Computed values

At the DFT-PBEsol level, the CsCl-type RuAl Σ75 (3 -4 0)/(2 -11 10) asymmetric grain boundary (52.2°) decorated with O interstitials (site 1 of 127, sorted from most to least stable with an ML potential, 0.75 solute atoms nm⁻²) (remark: not checked against measurements) shows a segregation energy with the solute's ground-state site in bulk RuAl taken as zero (negative when bound) of -1.89 eV.